compound	symmetry	system	method	remark	midgap formation energy [eV]	ground-state defect charge for E_F − E_V = E_g/2 [e]
β-MoSi2	P6222	interstitial Zn, with the pure elements as reservoirs	r2SCAN with HSE06 band edges	an unsure finite-size correction; a lower state may be missing; not checked against measurements	5.94	2